First-principles data

## Ba2UCd2As4 in C2/m
r²SCAN+rVV10 results
field gradient Vzz (Ba): -2.08 ×10²¹ V/m²
field gradient's asymmetry (Ba): 0.21
quadrupole coupling size (Ba): 11.9 MHz
highest NQR line (Ba): 5.97 MHz
field gradient Vzz (Cd): 4.77 ×10²¹ V/m²
field gradient's asymmetry (Cd): 0.21

## Ru5Ta2SiB2 in #127
r2SCAN results
field gradient Vzz (Ta): 18.4 ×10²¹ V/m²
field gradient's asymmetry (Ta): 0.53
quadrupole coupling size (Ta): 1414 MHz
highest NQR line (Ta): 294 MHz
field gradient Vzz (Si): 2.31 ×10²¹ V/m²
field gradient's asymmetry (Si): 0.00